Relaxed structures from a DFT study of Zr on Si's site near the interface of orthorhombic Hf0.5Zr0.5O2(100) on amorphous SiO2

They can include metastable forms and reference structures, such as a clean host or a free molecule. Learned potentials proposed many of the starting structures, and made any amorphous part.

A periodic cell (Hf50O348Si73Zr51), relaxed in HSE06:
522
Lattice="11.3553 11.343 0 -11.2586 11.343 0 0 0 25.8547" pbc="T T T"
O -1.653 7.955 0.029
O -0.091 10.242 0.022
O -1.579 19.332 0.026
O -2.707 5.861 0.053
O -0.061 21.598 0.064
O 2.817 6 0.205
O -6.36 7.655 0.239
O 7.244 8.832 0.244
O -4.517 12.41 0.181
O 6.786 12.388 0.184
O 2.926 17.358 0.166
O 0.299 6.751 0.336
O 4.92 7.661 0.272
O -4.052 8.849 0.279
O -1.949 13.228 0.271
O 9.347 13.231 0.334
O 0.389 18.131 0.322
O -8.859 10.94 0.38
O 2.457 10.935 0.4
O -6.381 15.474 0.419
O 4.93 15.472 0.434
Zr -8.847 13.183 0.947
Zr -2.215 4.092 1.021
Hf 1.064 4.95 0.988
Zr 2.456 13.186 0.956
Zr -2.146 15.47 0.951
Hf 1.136 16.326 0.958
Hf -7.757 9.315 1.088
Hf 3.544 9.304 1.101
Zr -0.023 8.586 1.184
Zr 0.031 19.936 1.212
Zr 4.629 5.841 1.299
Zr -4.472 10.699 1.294
Zr 6.83 10.673 1.292
Zr 4.689 17.192 1.304
Hf -3.1 7.397 1.437
Hf -0.796 11.944 1.431
Hf -5.351 14.127 1.372
Hf 5.946 14.118 1.388
Hf -3.043 18.738 1.402
Hf 10.511 11.942 1.46
O -2.512 10.744 1.746
O 8.789 10.737 1.757
O -7.02 12.949 1.781
O 4.278 12.949 1.794
O -0.351 15.054 1.841
O -0.411 3.683 1.893
O -4.737 6.211 1.91
O 1.835 8.444 1.902
O -4.683 17.54 1.87
O 1.902 19.804 1.9
O 2.017 3.409 2.444
O -5.978 10.089 2.425
O 5.314 10.085 2.419
O -3.567 14.667 2.433
O 2.06 14.753 2.449
O 0.937 1.089 2.474
O 0.979 12.434 2.458
O 7.723 14.656 2.473
O -2.437 5.605 2.632
O -1.396 7.923 2.569
O -2.378 16.956 2.584
O -1.361 19.271 2.565
O 3.226 5.587 2.689
O -7.155 7.922 2.669
O 4.135 7.927 2.688
O -0.275 10.228 2.68
O 3.256 16.929 2.665
O -0.23 21.57 2.698
O -4.787 12.371 2.752
O 6.515 12.358 2.758
O 0.753 17.494 2.931
O 0.707 6.124 2.951
O -3.814 8.695 2.982
O 7.477 8.695 2.953
O -8.287 10.731 3.022
O 3.012 10.727 3.031
O -5.96 15.37 3.014
O 5.339 15.375 3.024
O -1.516 1.611 3.132
O -1.464 12.97 3.097
Zr 0.262 2.841 3.643
Zr 2.41 7.32 3.633
Zr 4.637 11.845 3.623
Zr -6.666 11.85 3.617
Zr 0.305 14.19 3.615
Zr 2.471 18.669 3.623
Zr -4.26 5.113 3.684
Zr -2.029 9.694 3.727
Zr 9.265 9.693 3.728
Zr -4.203 16.457 3.653
Hf 3.436 4.076 4.031
Hf -1.002 6.296 4.034
Hf -5.657 8.594 3.974
Hf 5.647 8.589 3.973
Hf -10.047 10.879 3.987
Hf 1.254 10.881 3.984
Hf 7.993 13.148 4.042
Hf -3.304 13.157 4.023
Hf 3.477 15.421 4.026
Hf -0.954 17.643 4.016
O -0.952 4.244 4.546
O -5.469 6.541 4.493
O 5.84 6.535 4.478
O 1.261 8.8 4.514
O -3.192 11.105 4.528
O 8.101 11.098 4.536
O -7.745 13.33 4.467
O 3.561 13.332 4.47
O -0.909 15.588 4.519
O 1.31 20.141 4.503
O 0.521 1.277 5.043
O -6.233 10.35 5.034
O 5.07 10.344 5.037
O 0.566 12.627 5.028
O 2.761 5.815 5.135
O -1.727 8.097 5.062
O -3.949 14.905 5.06
O 7.352 14.903 5.084
O 2.811 17.161 5.122
O -1.68 19.436 5.053
O 1.694 3.546 5.241
O -2.825 5.824 5.241
O 1.736 14.892 5.235
O -2.777 17.168 5.218
O -7.349 8.082 5.264
O 3.96 8.077 5.281
O -0.58 10.38 5.271
O -5.047 12.638 5.346
O -0.536 21.72 5.266
O 6.25 12.635 5.353
O 0.201 6.541 5.721
O -4.332 8.828 5.674
O 6.977 8.825 5.665
O -8.815 11.094 5.706
O 2.486 11.095 5.712
O -2.072 13.374 5.749
O -6.559 15.609 5.715
O 4.743 15.609 5.716
O 0.245 17.876 5.705
O 9.229 13.372 5.761
Zr -2.191 4.083 6.312
Zr 4.584 6.345 6.29
Zr 0.086 8.634 6.276
Zr -4.438 10.89 6.289
Zr 6.861 10.886 6.293
Zr -8.935 13.141 6.29
Zr 2.366 13.142 6.285
Zr -2.141 15.428 6.296
Zr 4.634 17.69 6.286
Zr 0.136 19.973 6.266
Hf -3.177 7.433 6.598
Hf -7.644 9.684 6.61
Hf 3.657 9.683 6.619
Hf -0.883 11.981 6.611
Hf 10.423 11.977 6.609
Hf -3.129 18.771 6.587
Hf 1.375 5.14 6.665
Hf -5.386 14.226 6.666
Hf 5.912 14.227 6.674
Hf 1.42 16.481 6.654
O -4.87 6.246 7.116
O 1.931 8.576 7.139
O -4.823 17.588 7.112
O 1.988 19.91 7.116
O -0.352 3.998 7.18
O -2.618 10.851 7.178
O 8.685 10.851 7.174
O -7.112 13.102 7.189
O 4.186 13.102 7.198
O -0.307 15.338 7.171
O 0.838 1.141 7.599
O -1.401 7.966 7.643
O 0.884 12.485 7.596
O -1.357 19.305 7.629
O 3.158 5.669 7.699
O -5.887 10.246 7.657
O 5.414 10.244 7.659
O -3.619 14.786 7.718
O 7.684 14.787 7.73
O 3.204 17.01 7.687
O -2.522 5.701 7.849
O -0.262 10.229 7.827
O -2.477 17.04 7.836
O -0.211 21.566 7.805
O 1.998 3.405 7.939
O -7.018 7.989 7.857
O 4.28 7.993 7.874
O 2.042 14.749 7.941
O -4.728 12.516 7.987
O 6.574 12.515 7.988
O 0.774 6.286 8.341
O -3.769 8.587 8.319
O 7.53 8.583 8.311
O 0.82 17.629 8.325
O -1.521 1.775 8.415
O -8.223 10.843 8.352
O 3.081 10.837 8.372
O -1.473 13.115 8.417
O -5.998 15.319 8.417
O 5.305 15.32 8.421
Zr 0.185 2.902 8.95
Zr -4.35 5.231 8.915
Zr 2.515 7.445 8.885
Zr 9.234 9.745 8.87
Zr -2.07 9.75 8.886
Zr 0.238 14.236 8.949
Zr -4.304 16.574 8.912
Zr 2.571 18.778 8.863
Zr -6.505 11.992 8.961
Zr 4.803 11.989 8.969
Hf -10.076 10.85 9.123
Hf 1.233 10.839 9.148
Hf -1.081 6.435 9.182
Hf -1.033 17.767 9.167
Hf 3.439 4.054 9.347
Hf -5.586 8.721 9.282
Hf 5.721 8.719 9.29
Hf 3.485 15.388 9.35
Hf -3.312 13.284 9.351
Hf 7.994 13.284 9.351
O 1.295 20.136 9.613
O -5.579 6.629 9.679
O 5.722 6.626 9.68
O 1.234 8.789 9.656
O -0.972 4.377 9.828
O -0.925 15.709 9.825
O -2.988 11.296 9.967
O 8.319 11.295 9.957
O -7.71 13.328 9.983
O 3.602 13.324 9.998
O 0.633 1.232 10.108
O 0.701 12.575 10.108
O -1.682 8.175 10.23
O 2.802 17.182 10.247
O -1.626 19.508 10.208
O 2.752 5.844 10.258
O -6.139 10.479 10.252
O 5.19 10.482 10.254
O -0.526 21.733 10.318
O -2.87 5.991 10.401
O -0.573 10.395 10.364
O -3.934 15.065 10.409
O 7.369 15.068 10.417
O -2.82 17.332 10.396
O -7.388 8.21 10.515
O 3.916 8.217 10.546
O 1.623 3.56 10.619
O -5.046 12.812 10.633
O 6.267 12.813 10.637
O 1.675 14.9 10.633
O -4.26 8.983 10.928
O 7.061 8.981 10.928
O 0.034 6.578 11.01
O -6.573 15.669 11.044
O 4.733 15.665 11.045
O 0.092 17.909 10.986
O -2.121 2.235 11.129
O -9.021 10.872 11.08
O 2.29 10.87 11.118
O -2.076 13.575 11.139
Zr 4.482 6.423 11.444
Zr 0.151 8.685 11.446
Zr 4.528 17.762 11.432
Zr 0.226 20.023 11.39
Zr -2.248 4.3 11.495
Zr -9.072 12.915 11.501
Zr 2.242 12.912 11.519
Zr -2.197 15.64 11.491
Hf 10.077 11.779 11.627
Zr -4.541 10.986 11.677
Zr 6.779 10.983 11.681
Hf -1.25 11.777 11.665
Hf 1.254 5.285 11.849
Hf -3.051 7.583 11.827
Hf -2.98 18.929 11.824
Hf 1.303 16.628 11.852
O -4.897 6.404 12.14
O 6.414 6.423 12.138
Hf -5.339 14.405 12.111
Hf 5.976 14.411 12.11
Hf -7.913 9.531 12.244
O 1.916 19.602 12.237
O 1.843 8.273 12.284
Hf 3.382 9.529 12.305
O -0.429 4.017 12.513
O -0.378 15.358 12.529
O 0.285 1.511 12.604
O 8.509 11.14 12.565
O -2.83 11.151 12.59
O 0.335 12.851 12.608
O 3.029 5.842 12.829
O 3.086 17.167 12.822
O -1.3 19.551 12.841
O -1.398 8.215 12.879
O -0.322 10.357 12.943
O -7.77 12.353 12.93
O -0.192 21.689 12.853
O -2.509 5.835 12.989
O 3.541 12.357 12.966
O -2.457 17.179 12.98
O -6.665 7.77 13.141
O -6.111 10.412 13.053
O 5.195 10.423 13.085
O -5.165 12.632 13.142
O 6.164 12.636 13.137
O 4.649 7.781 13.166
O -3.795 15.192 13.219
O 7.518 15.188 13.229
O 1.904 3.306 13.252
O 1.954 14.636 13.281
Si 0.293 2.897 13.409
Si 0.342 14.233 13.424
Si -5.181 7.273 13.548
Si 6.142 7.287 13.547
O -3.999 8.319 13.514
O 7.332 8.327 13.513
O -6.721 14.778 13.563
O 4.595 14.774 13.573
O 0.823 5.872 13.766
Si -6.463 11.855 13.761
Si 4.867 11.88 13.778
O 0.886 17.231 13.767
Si -0.808 20.656 13.944
Si -0.953 9.307 14.017
Si -3.482 5.194 14.141
O -8.525 9.888 14.117
Si -3.432 16.538 14.132
O 2.737 9.878 14.172
Si 2.297 6.139 14.317
Si 2.365 17.493 14.31
Si 3.171 3.522 14.371
Si 3.229 14.872 14.385
O -4.812 6.06 14.599
O -4.752 17.414 14.595
O 0.327 8.747 14.809
O 0.454 20.097 14.761
O -0.249 2.71 14.869
O -0.204 14.024 14.881
O 9.34 9.693 15.03
O -2.077 9.629 15.134
Si 2.015 20.306 15.135
O 2.904 4.897 15.166
O 2.554 7.458 15.187
Si 1.897 8.945 15.167
O 2.963 16.253 15.168
O 2.657 18.813 15.167
O -6.531 11.989 15.386
O 4.839 12.046 15.407
O -8.424 13.688 15.435
O -2.617 5.035 15.492
O 2.93 13.719 15.487
O -2.562 16.363 15.476
O -10.828 11.689 15.986
O 0.439 11.665 16.036
Si -0.216 1.798 16.202
Si -0.202 13.126 16.223
Si -7.2 13.143 16.335
O -1.669 18.738 16.343
Si 4.178 13.203 16.367
O -1.773 7.387 16.457
O -6.242 14.457 16.48
O 5.115 14.532 16.537
Si -1.921 20.343 16.505
Si -2.065 8.975 16.632
O -9.409 9.605 16.639
O -1.757 12.917 16.606
O 9.586 12.933 16.602
Si -1.898 5.805 16.733
O 1.818 9.555 16.683
Si -1.867 17.182 16.702
O -0.504 5.044 17.045
O -0.501 16.401 17.088
Si 0.701 21.862 17.118
O 7.921 9.27 17.221
Si 0.595 10.493 17.168
O -3.802 14.419 17.248
O 0.552 2.673 17.322
O 0.546 14.009 17.349
O 7.555 14.453 17.279
O -0.675 21.017 17.314
O -3.484 9.176 17.437
O -0.821 9.703 17.393
Si -5.27 14.89 17.689
Si 6.105 14.963 17.741
O -7.635 12.726 17.843
Si -2.609 13.531 17.829
Si 8.752 13.55 17.834
O 3.78 12.745 17.875
Si -0.227 3.849 18.115
O -2.667 5.61 18.127
Si -0.237 15.189 18.136
O -5.232 16.46 18.072
O -2.713 17.075 18.062
O 6.162 16.534 18.153
O -10.359 11.308 18.505
O 0.951 11.257 18.552
O -1.578 3.133 18.685
O -3.268 12.33 18.67
O 8.11 12.352 18.691
O -1.609 14.492 18.677
Zr 6.768 9.144 18.827
Si -4.176 8.954 18.915
Si -3.963 5.842 19.027
O -5.748 14.073 18.995
O 5.642 14.126 19.041
Si -4.031 17.13 18.96
O -5.787 9.128 19.21
O 0.636 4.372 19.343
O 6.992 7.325 19.313
O -3.979 7.414 19.319
O 4.843 9.089 19.299
Si -7.067 13.2 19.307
Si 4.343 13.216 19.342
O 0.638 15.687 19.37
O 1.328 18.245 19.691
O 1.093 6.949 19.815
O -3.407 9.988 19.899
Si 0.269 10.998 19.993
O 10.074 11.233 19.977
Si -2.816 11.487 19.967
O -1.226 11.538 20.017
Si 0.373 22.281 19.95
O 0.219 9.405 20.144
Si 8.53 11.581 20.051
O -6.62 11.903 20.132
O 4.819 11.91 20.144
O 0.597 20.706 20.074
O 7.641 10.248 20.158
O -8.031 14.033 20.328
O -3.855 5.086 20.446
Si 1.104 5.447 20.419
O -8.214 8.742 20.371
O 3.372 14.031 20.362
O -3.848 16.334 20.351
Si 1.182 16.788 20.382
Si -6.612 8.843 20.601
Si 1.61 19.582 20.563
Si 1.182 8.282 20.732
O 2.689 8.83 20.82
Si 4.298 8.824 20.79
O 2.607 5.139 20.885
O 2.649 16.429 20.913
O 1.068 11.731 21.171
O -10.325 11.764 21.156
O -6.228 15.666 21.198
O 5.11 15.752 21.236
O -3.328 12.246 21.271
O 8.29 12.569 21.28
Si 3.505 3.914 21.392
O -6.117 7.5 21.358
O 4.894 7.469 21.447
Si 3.605 15.261 21.428
O 0.167 5.417 21.741
O -6.279 9.984 21.704
Si -6.621 11.549 21.715
Si 4.757 11.555 21.731
Si -4.724 15.959 21.654
Si 6.609 16.02 21.731
O 0.221 16.897 21.683
O 4.865 9.963 21.804
O 1.149 19.297 22.095
O 0.587 7.966 22.193
O -4.069 14.63 22.277
O -8.046 11.801 22.369
O 3.361 11.992 22.366
Si -4.063 13.034 22.435
O 7.209 14.688 22.387
O 5.946 12.335 22.49
O -5.562 12.447 22.538
Si 7.366 13.097 22.461
Si -9.621 11.99 22.575
Si 1.772 12.029 22.577
O -4.814 17.16 22.74
O -4.813 5.848 22.844
Si 0.51 17.996 22.843
Si 0.292 6.548 22.899
Si 5.358 7.008 22.923
Si -5.854 7.086 22.902
O 3.268 3.664 22.982
O 3.382 15.013 23.019
O 1.317 2.114 23.176
O 1.391 13.485 23.178
O -1.066 6.581 23.743
O -10.096 10.908 23.693
O 1.333 10.922 23.687
O -0.848 18.145 23.699
O 4.132 18.068 23.66
O 4.063 6.59 23.777
O 6.091 8.202 23.762
O -5.153 8.28 23.762
O -3.212 12.757 23.788
O 8.173 12.786 23.829
O 1.552 6.286 23.857
O 1.667 17.584 23.874
Si 2.444 2.85 24.123
Si 2.522 14.203 24.137
Si 2.768 6.94 24.715
Si 2.877 18.312 24.685
O -7.987 13.097 24.955
O 3.331 13.095 24.973
O 2.638 8.472 25.2
O 2.712 19.834 25.193
Si -1.178 6.386 25.346
Si -5.432 8.696 25.279
Si 5.846 8.673 25.27
Si -10.174 11.095 25.28
Si 1.167 11.089 25.269
Si 7.975 13.246 25.334
Si -3.337 13.252 25.294
Si -1.068 17.798 25.283
O 1.831 3.584 25.489
O 1.9 14.933 25.5
O -0.579 16.154 25.537
O -0.663 4.755 25.609
O -6.099 10.117 25.674
O 5.193 10.101 25.665
O 7.47 14.736 25.707
O -3.823 14.751 25.662
O 0.578 1.215 25.806
O 0.64 12.549 25.788
O -2.617 17.243 25.826
